Calculated properties

r2SCAN+rVV10 predicts that a surface Mo atom (bonded to 10 Mo, and to C of the adsorbate; level with the adsorbate-free surface's top heavy atom; one of 2 alike) beside intact adsorbed pyridine on Mo(110) (clean surface) (coverage 0.89 per nm²) has a lower end of the Mo–Mo bond-length range of 2.64 Å, a largest bond length d(Mo–Mo) of 3.16 Å and a surface–adsorbate Mo–C bond length of 2.45 Å.